DFT results

MnFeGa(1 1 0) surface (#107), terminated by MnFeGa over MnFeGa; r2SCAN; Mn magnetic moment (topmost sites, within atomic spheres): 3.87 μB; Fe magnetic moment (topmost sites, within atomic spheres): 2.83 μB
TiBO3(1 0 -1) surface (#15), terminated by O over TiBO; r2SCAN+U; Ti magnetic moment (topmost sites, within atomic spheres): 0.70 μB
Ba2Cu3O5(1 0 1) surface (#71), terminated by Ba over O; r2SCAN; Cu magnetic moment (topmost sites, within atomic spheres): 0.17 μB
Sc6FeTe2(10-10) surface (#189), terminated by Sc over Te; r2SCAN; Fe magnetic moment (topmost sites, within atomic spheres): 2.21 μB